First-principles data

DD-r2SCANH with spin-orbit coupling run on orthorhombic Cd2OS (Pna21, orthorhombic) finished: theoretical band-gap energy = 2.0 eV
r²SCAN run on tetragonal intermetallic RuIn2 (P4/mmm, tetragonal) finished: density = 8.69 g cm⁻³, energy relative to the most stable decomposition products = 48 meV per atom, cohesive energy per atom = 3.87 eV per atom, Fermi-level density of states = 0.42 per eV per atom
r2SCAN+rVV10 run on orthorhombic TaCoB (tantalum cobalt boride) (Pmmn, orthorhombic) finished: average volume per atom = 11 Å³/atom
r2SCAN+rVV10 run on monoclinic ordered Ta0.5Nb2.5C2(100) slab (C2/m, monoclinic) finished: electron work function = 4.3 eV
r²SCAN run on cubic Al24Sr16PO48Se3 (F-43m, cubic) finished: density = 3.16 g cm⁻³, energy relative to the most stable decomposition products = 17 meV per atom, cohesive energy per atom = 6.05 eV per atom, Fermi-level density of states = 0.17 per eV per atom
r²SCAN run on Fe3In2 (R-3m) finished: magnetic moment per atom = 1.5 μB per atom
r2SCAN+U run on monoclinic GaV3O9 (gallium vanadium oxide) (C2/c, monoclinic), neutral vanadium vacancy defect finished: M_tot(with vacancy) − M_tot(pristine) = 1 μB
HSE run on LaIn15Sb16 (Cm) finished: theoretical band-gap energy = 0.5 eV
r²SCAN run on orthorhombic intermetallic Pd2PtBi (Pmma, orthorhombic) finished: elastic shear modulus = 29 GPa, Young's modulus (Y) = 81 GPa
r²SCAN run on MgHf2Ni9 (P4/mmm) finished: elongation ratio of the Wulff shape = 1, degree of flatness of the equilibrium particle shape = 1.12, weighted surface energy of the Wulff shape = 2.22 J/m^2, 5 nm particle formation energy = -0.121 eV per atom, ECS sphericity = 0.94
r2SCAN+rVV10 run on triclinic Bi2AsS2(10-1) slab (P-1, triclinic), atoms: as cut finished: semilocal ionization energy = 4.72 eV, semi-local DFT electron affinity (EA) = 4.04 eV
r²SCAN run on tetragonal ordered Zr2Ge0.125Si0.875 (I422, tetragonal) finished: formation energy = -0.8 eV per atom